{"compound": "NpHgBi₂O₈", "space_group": "No. 65", "method": "DFT-r2SCAN", "Bader volume averaged over Bi sites [Å3]": 17.2, "Bader volume averaged over Hg sites [Å3]": 20.0, "Bader volume averaged over Np sites [Å3]": 13.3, "Bader volume averaged over O sites [Å3]": 14.5}
{"compound": "Y₂LaCaTe₄", "space_group": "No. 10", "method": "r2SCAN+rVV10", "Bader volume averaged over Ca sites [Å3]": 14.7, "Bader volume averaged over La sites [Å3]": 24.4, "Bader volume averaged over Y sites [Å3]": 17.5, "Bader volume averaged over Te sites [Å3]": 42.9}
{"compound": "C₁₇H₁₂O₅", "space_group": "No. 2", "method": "r2SCAN+rVV10", "Bader volume averaged over C sites [Å3]": 9.4, "Bader volume averaged over H sites [Å3]": 6.1, "Bader volume averaged over O sites [Å3]": 15.8}
{"compound": "Mn3As", "space_group": "Cmcm", "method": "DFT-r2SCAN", "Bader volume averaged over Mn sites [Å3]": 12.9, "Bader volume averaged over As sites [Å3]": 22.5}
{"compound": "RhTlRb₂Br₆", "space_group": "No. 225", "method": "r2SCAN+rVV10", "Bader volume averaged over Rb sites [Å3]": 32.1, "Bader volume averaged over Tl sites [Å3]": 26.2, "Bader volume averaged over Rh sites [Å3]": 14.6, "Bader volume averaged over Br sites [Å3]": 37.6}
{"compound": "In₃AuIr", "space_group": "No. 3", "method": "DFT-r2SCAN", "Bader volume averaged over Ir sites [Å3]": 24.4, "Bader volume averaged over Au sites [Å3]": 25.4, "Bader volume averaged over In sites [Å3]": 20.9}
{"compound": "Fe2Cr3O12", "space_group": "P21/c", "method": "r2SCAN+U", "Bader volume averaged over Fe sites [Å3]": 7.5, "Bader volume averaged over Cr sites [Å3]": 7.3, "Bader volume averaged over O sites [Å3]": 16.6}
{"compound": "Bi₄Mg₃Sr₂", "space_group": "No. 64", "method": "r2SCAN+rVV10", "Bader volume averaged over Sr sites [Å3]": 21.3, "Bader volume averaged over Mg sites [Å3]": 8.1, "Bader volume averaged over Bi sites [Å3]": 49.4}
{"compound": "InSc₂Na₃O₆", "space_group": "No. 12", "method": "DFT-r2SCAN", "Bader volume averaged over Na sites [Å3]": 7.9, "Bader volume averaged over Sc sites [Å3]": 8.4, "Bader volume averaged over In sites [Å3]": 11.9, "Bader volume averaged over O sites [Å3]": 15.1}
{"compound": "Ir₂MnV", "space_group": "No. 25", "method": "DFT-r2SCAN", "Bader volume averaged over V sites [Å3]": 9.0, "Bader volume averaged over Mn sites [Å3]": 9.6, "Bader volume averaged over Ir sites [Å3]": 17.9}
{"compound": "K2Zr(C2O4)3·2H2O", "space_group": "C2/c", "method": "r2SCAN+rVV10", "Bader volume averaged over K sites [Å3]": 19.8, "Bader volume averaged over Zr sites [Å3]": 9.9, "Bader volume averaged over H sites [Å3]": 2.0, "Bader volume averaged over C sites [Å3]": 5.2, "Bader volume averaged over O sites [Å3]": 17.0}
{"compound": "PtMnBi₂O₈", "space_group": "No. 65", "method": "DFT-r2SCAN", "Bader volume averaged over Bi sites [Å3]": 14.2, "Bader volume averaged over Mn sites [Å3]": 7.7, "Bader volume averaged over Pt sites [Å3]": 13.4, "Bader volume averaged over O sites [Å3]": 12.5}
{"compound": "C₄H₁₀ClN", "space_group": "No. 62", "method": "r2SCAN+rVV10", "Bader volume averaged over C sites [Å3]": 8.5, "Bader volume averaged over H sites [Å3]": 6.1, "Bader volume averaged over N sites [Å3]": 11.4, "Bader volume averaged over Cl sites [Å3]": 35.0}
{"compound": "MgW4O12", "space_group": "P-42m", "method": "r2SCAN+U", "Bader volume averaged over Mg sites [Å3]": 5.6, "Bader volume averaged over W sites [Å3]": 9.0, "Bader volume averaged over O sites [Å3]": 14.0}
{"compound": "Ba₆Si₂Bi", "space_group": "No. 71", "method": "DFT-r2SCAN", "Bader volume averaged over Ba sites [Å3]": 37.1, "Bader volume averaged over Si sites [Å3]": 39.6, "Bader volume averaged over Bi sites [Å3]": 67.7}
{"compound": "hexagonal lanthanum hydroxide", "space_group": "No. 176", "method": "DFT-r2SCAN", "Bader volume averaged over La sites [Å3]": 17.4, "Bader volume averaged over O sites [Å3]": 14.7, "Bader volume averaged over H sites [Å3]": 3.3}
{"compound": "Sc8PdAg2", "space_group": "C2/m", "method": "DFT-r2SCAN", "Bader volume averaged over Sc sites [Å3]": 15.1, "Bader volume averaged over Pd sites [Å3]": 41.5, "Bader volume averaged over Ag sites [Å3]": 39.0}
{"compound": "ZrNb2Ir", "space_group": "F-43m", "method": "DFT-r2SCAN", "Bader volume averaged over Zr sites [Å3]": 13.3, "Bader volume averaged over Nb sites [Å3]": 16.3, "Bader volume averaged over Ir sites [Å3]": 24.1}
{"compound": "Hf₂ON₂", "space_group": "No. 1", "method": "DFT-r2SCAN", "Bader volume averaged over Hf sites [Å3]": 10.7, "Bader volume averaged over O sites [Å3]": 13.2, "Bader volume averaged over N sites [Å3]": 14.4}
{"compound": "C₁₅H₁₄N₂OS", "space_group": "No. 2", "method": "r2SCAN+rVV10", "Bader volume averaged over C sites [Å3]": 10.5, "Bader volume averaged over H sites [Å3]": 6.3, "Bader volume averaged over O sites [Å3]": 17.2, "Bader volume averaged over N sites [Å3]": 11.6, "Bader volume averaged over S sites [Å3]": 31.6}
{"compound": "GaZn₃Pt₂Ca₂", "space_group": "No. 8", "method": "DFT-r2SCAN", "Bader volume averaged over Ca sites [Å3]": 13.7, "Bader volume averaged over Pt sites [Å3]": 26.3, "Bader volume averaged over Zn sites [Å3]": 18.1, "Bader volume averaged over Ga sites [Å3]": 18.8}
{"compound": "In₂ZnBa₃", "space_group": "No. 65", "method": "DFT-r2SCAN", "Bader volume averaged over Ba sites [Å3]": 31.4, "Bader volume averaged over Zn sites [Å3]": 38.3, "Bader volume averaged over In sites [Å3]": 45.0}
{"compound": "InPb₂GeS₅", "space_group": "No. 36", "method": "DFT-r2SCAN", "Bader volume averaged over Pb sites [Å3]": 24.5, "Bader volume averaged over In sites [Å3]": 16.1, "Bader volume averaged over Ge sites [Å3]": 14.3, "Bader volume averaged over S sites [Å3]": 26.9}
{"compound": "Ga₉Hf₂Y", "space_group": "No. 123", "method": "DFT-r2SCAN", "Bader volume averaged over Y sites [Å3]": 14.8, "Bader volume averaged over Hf sites [Å3]": 15.1, "Bader volume averaged over Ga sites [Å3]": 18.4}
{"compound": "AlIrFeMn", "space_group": "No. 216", "method": "DFT-r2SCAN", "Bader volume averaged over Mn sites [Å3]": 10.1, "Bader volume averaged over Fe sites [Å3]": 13.1, "Bader volume averaged over Ir sites [Å3]": 24.1, "Bader volume averaged over Al sites [Å3]": 5.4}
{"compound": "La3IrIn5", "space_group": "P-62m", "method": "DFT-r2SCAN", "Bader volume averaged over La sites [Å3]": 24.6, "Bader volume averaged over Ir sites [Å3]": 27.6, "Bader volume averaged over In sites [Å3]": 28.0}
{"compound": "ammonium pentazolate", "space_group": "No. 54", "method": "r2SCAN+rVV10", "Bader volume averaged over N sites [Å3]": 13.3, "Bader volume averaged over H sites [Å3]": 2.5}
{"compound": "Np₃SmK₄O₁₂", "space_group": "No. 2", "method": "r2SCAN+U", "Bader volume averaged over K sites [Å3]": 18.5, "Bader volume averaged over Sm sites [Å3]": 15.5, "Bader volume averaged over Np sites [Å3]": 14.3, "Bader volume averaged over O sites [Å3]": 15.4}
{"compound": "Rh₉NbTa₂", "space_group": "No. 123", "method": "DFT-r2SCAN", "Bader volume averaged over Ta sites [Å3]": 12.1, "Bader volume averaged over Nb sites [Å3]": 11.9, "Bader volume averaged over Rh sites [Å3]": 15.2}
{"compound": "In₅Ni₂Zr", "space_group": "No. 139", "method": "DFT-r2SCAN", "Bader volume averaged over Zr sites [Å3]": 17.6, "Bader volume averaged over Ni sites [Å3]": 14.2, "Bader volume averaged over In sites [Å3]": 20.7}
{"compound": "Ga₃Ni₄Y₂Ge", "space_group": "No. 115", "method": "DFT-r2SCAN", "Bader volume averaged over Y sites [Å3]": 15.2, "Bader volume averaged over Ni sites [Å3]": 15.7, "Bader volume averaged over Ga sites [Å3]": 16.2, "Bader volume averaged over Ge sites [Å3]": 17.6}
{"compound": "C₁₈H₂₀N₂O₆S₂", "space_group": "No. 5", "method": "r2SCAN+rVV10", "Bader volume averaged over C sites [Å3]": 7.6, "Bader volume averaged over H sites [Å3]": 5.4, "Bader volume averaged over O sites [Å3]": 16.8, "Bader volume averaged over N sites [Å3]": 10.8, "Bader volume averaged over S sites [Å3]": 27.5}